Simulation summary

compound & case & functional & remark & result \\
\hline
Ge(100)-(2×1), with one H on each dimer atom & etch step (*Ge)2(*GeH)Ge• + C2F6(g) → (*Ge)2(*GeH)GeF + CF3(CF2)(g) (the dangling bond taking F from C2F6), 1.28 nm² cell & r²SCAN+rVV10 & - & Ge-F distance at the transition state (a bond that the reaction forms) 2.10 Å; scissile F–C bond length in the transition structure 1.75 angstrom; lower limit of the transition-state imaginary vibrational frequency 604 cm^-1 \\
Si0.5Ge0.5(100)-(2×1), with one F on each dimer atom & etch step (*Ge)(*Si)GeF2 + HF(g) → (*Ge)GeF3 + *SiH (HF breaking the Ge-Si back bond; once the site has reacted with 1 F2), at the Ge that starts bonded to F at 1.72, F at 1.78, Si at 2.40 and Ge at 2.43 Å, whose 2.40 Å bond breaks, 1.22 nm² cell & r²SCAN+rVV10 & one random arrangement of the alloy & Ge-F distance at the transition state (a bond that the reaction forms) 1.91 Å; Si-H distance at the transition state (a bond that the reaction forms) 1.81 Å; scissile F–H bond length in the transition structure 1.16 angstrom; scissile Ge–Si bond length in the transition structure 2.98 angstrom; lower limit of the transition-state imaginary vibrational frequency 801 cm^-1 \\